Calculated properties

Formula & Space group & System & Functional & Remark & Total magnetic moment per atom [Bohr magnetons per atom] & experiment \\
\hline
Ti$_5$Cu$_3$Ga$_2$ & P3m1 & - & DFT-PBEsol & - & 0.03 & - \\
MnAl$_2$ & P4/mmm & constrained to the MnGa$_2$ lattice & r2SCAN+SOC & - & 0.62 & - \\
Na$_2$CoSe$_2$ & Ibam & parallel magnetic moments & DFT-PBEsol & - & 0.56 & - \\
C1b NiMnSb & - & - & DFT-PBEsol & - & 1.33 & saturation moment per atom = 1.28 μB (C1b) \\
Ru3Co2 & I4/mmm & +2.4% uniaxial strain along [001], other dimensions held & DFT-HSE06 & doubtful: the cells may be in different spin or electronic states, so their differences needn't come from the stated change & 1.24 & - \\
double perovskite Ba2NiMoO6 & Fm-3m & - & PBEsol+U+SOC & - & 0.20 & - \\
FeIr$_9$Cu$_2$ & P4/mmm & - & SOGGA & - & 0.23 & - \\
RbCrVCl$_6$ & P$\bar{3}$1c & ε$_{biax}$ = +0.5% in the (0001) plane & r2SCANh & - & 0.67 & - \\
LiMnIrO$_6$ & P$\bar{3}$1m & - & DFT-PBEsol & - & 0.22 & - \\
Rh$_2$CoAs & I4/mmm & constrained to the Rh$_2$CoSb lattice & DFT-PBEsol & - & 0.57 & - \\
Co$_3$Ni$_2$ & R$\bar{3}$m & - & DFT-PBEsol & - & 1.21 & Co0.6Ni0.4 (alloy, Fm-3m): saturation moment per atom = 1.33 μB \\
C$_{10}$H$_{14}$FeN$_4$O$_{12}$ & P$\bar{1}$ & pressure: 2 GPa & mBJ & - & 0.10 & - \\
K$_3$MnO$_4$ & I$\bar{4}$2m & - & DFT-PBEsol & - & 0.25 & - \\
Na$_3$Li$_3$Zn$_2$NiO$_6$ & P31m & - & PBEsol+SOC & - & 0.13 & - \\
Cu$_2$FeAlO$_4$ & P$\bar{3}$1m & - & DFT-PBEsol & - & 0.12 & - \\
Ti$_3$Cu$_4$ & I4/mmm & ε$_{biax}$ = -1.2% in the (001) plane & DFT-PBEsol & - & 0.05 & - \\
AlB2-type CrB$_2$ & P6/mmm & - & DFT-r2SCAN & - & 0.67 & - \\
RuCoNi2 & Imm2 & +1.5% uniaxial strain along [001], other dimensions held & DFT-PBEsol & - & 0.81 & - \\
FeAlO$_4$ & P2$_1$/c & - & DFT-HSE06 & not the ground state & 0.50 & - \\
L12 Fe3Pt & Pm-3m & - & LAK & - & 2.35 & saturation moment per atom = 2.24 μB (Cu3Au type, 0 K, ordered state) \\
RbNaMnF$_5$ & Pmmm & - & DFT-HSE06 & - & 0.50 & - \\
Ni$_8$Li & I4/mmm & - & DFT-HSE06 & - & 0.66 & - \\
Ta$_2$W$_6$NbCo & Amm2 & - & DFT (LDA) & - & 0.17 & - \\
Mg$_3$HfTi$_2$Cu$_6$ & Cmmm & - & DFT-r2SCAN & - & 0.14 & - \\
PuGa & I4/mmm & - & DFT-r2SCAN & doubtful: it relaxed to a cell whose proportions differ from the given one's by over 8% & 2.71 & - \\
Fe$_4$Co$_4$PtNi & Amm2 & uniaxial [001] strain of -3% & DFT-r2SCAN & - & 1.93 & - \\
NdOAt & P4/nmm & - & rVV10 & - & 1.00 & - \\
MnSn$_2$ & I4/mmm & - & MS-B86bl & not the ground state & 1.30 & - \\
FeNi$_5$ & Cmmm & constrained to the FePd$_5$ lattice & mBEEF & - & 1.20 & - \\
Rb$_2$TiCl$_5$ & P4/mmm & - & DFT-PBEsol & - & 0.12 & - \\
Ti$_2$Cr$_2$CN$_3$ & Cmm2 & under uniaxial strain of +1.5% in the [001] direction, other dimensions fixed & DFT-HSE06 & - & 0.00 & - \\
cubic CaVO3 & Pm-3m & - & SCAN+rVV10 & - & 0.19 & - \\